r2SCAN+U predicts that Co1 O10 P2 V2 (space group P2$_1$/c) has an electron density of states mass of 12 m_e, an effective density of conduction states at 300 K of 1e+21 per cm³, a distance to the next conduction band of its spin of 0.00 eV, a hole density of states mass of 20 m_e, an effective density of valence states at 300 K of 2.2e+21 per cm³ and a distance to the next valence band of its spin of 0.00 eV.
r2SCAN+U predicts that Mg2 Ni3 O8 (space group C2/m) has an electron density of states mass of 4.9 m_e, an effective density of conduction states at 300 K of 2.7e+20 per cm³, a distance to the next conduction band of 0.16 eV, a hole mass of 8.5 m_e, a hole density of states mass of 10 m_e and an effective density of valence states at 300 K of 8e+20 per cm³.
r2SCAN+U+rVV10 predicts that Cs1 Fe1 I4 (space group P2$_1$/c) has an electron density of states mass of 7.1 m_e, an effective density of conduction states at 300 K of 4.8e+20 per cm³, a distance to the next conduction band of its spin of 0.00 eV, a hole mass of 2.5 m_e, a hole density of states mass of 4.3 m_e and an effective density of valence states at 300 K of 2.2e+20 per cm³.
r²SCAN predicts that Ba1 Nb4 O17 Ti3 (space group Cmcm) has an electron density of states mass of 4.5 m_e, an effective density of conduction states at 300 K of 2.4e+20 per cm³, a distance to the next conduction band of 0.00 eV, a hole mass of 3.6 m_e, a hole density of states mass of 4.5 m_e and an effective density of valence states at 300 K of 2.4e+20 per cm³.